* Al1 Co2 In1 Mn2 Ni2 [P$\bar{4}$m2]: DFT (r2SCAN) shear elastic modulus 91.9 GPa, E-modulus 232 GPa, Poisson's coefficient ν 0.26, volumetric mass density 7.99 g cm⁻³, bulk modulus of elasticity 161 GPa, universal anisotropy index A^U 0.96